Calculated properties

La₂O [P4/mmm]
functional: SevenNet-0 (machine-learned potential)
E_form: -1.88 eV atom⁻¹

MgP₄O₈ [P-1]
functional: MACE-MPA-0 (machine-learned potential)
E_form: -1.62 eV atom⁻¹

TiPtCu [P4/nmm]
functional: DFT-PBEsol
E_form: -0.59 eV atom⁻¹

Sn5GeSe6 [C2/m]
functional: DFT-PBEsol
E_form: -0.41 eV atom⁻¹

Sn4Si5Ge [Imm2]
functional: DFT-HSE06
E_form: 0.15 eV atom⁻¹

MgSc₃C [Pm-3m]
functional: vdW-DF-cx
E_form: -0.37 eV atom⁻¹

Ta₂ZrAsP₂ [Amm2]
functional: r2SCAN+SOC
E_form: -0.97 eV atom⁻¹

Ba₂TiGeO₆ [Fm-3m]
functional: DFT-HSE06
remark: doubtful: it includes the strain energy of another functional's geometry
E_form: -2.76 eV atom⁻¹

TiSi₂C₃ [I-4m2]
functional: DFT-PBEsol
E_form: -0.11 eV atom⁻¹

Mg₅VO₆ [C2/m]
functional: BLYP
E_form: -2.74 eV atom⁻¹

Ta₅Fe [P4/mmm]
functional: MACE-MPA-0 (machine-learned potential)
E_form: -0.04 eV atom⁻¹

ZrPt₂Ni [P4/mmm]
functional: RPA@PBEsol
remark: doubtful: it includes the strain energy of another functional's geometry
E_form: -0.92 eV atom⁻¹

Ta5Ru [P4/mmm]
functional: OFR2
E_form: -0.18 eV atom⁻¹

PdB4 [R-3m]
functional: DFT-r2SCAN
E_form: 0.11 eV atom⁻¹

SnNbGe2 [Pmc21]
functional: DFT-PBEsol
E_form: -0.06 eV atom⁻¹

NbRuIrCu [Pmmm]
functional: MACE-MPA-0 (machine-learned potential)
E_form: -0.23 eV atom⁻¹